DFT results

Crystal & Space group & Method & Remark & Formation enthalpy [eV/atom] \\
\hline
ZrTi4V2N7 & R3m & PET-OMat-S (machine-learned potential) & - & -1.5 \\
lanthanum metaborate (LaB$_3$O$_6$) & C2 & LAK & doubtful: it includes the strain energy of another functional's geometry & -3.0 \\
Cu$_2$MgHfO$_4$ & P$\bar{3}$m1 & MACE-MPA-0 (machine-learned potential) & - & -1.9 \\
Pb$_6$MgSe$_7$ & R$\bar{3}$m & MACE-MPA-0 (machine-learned potential) & - & -0.6 \\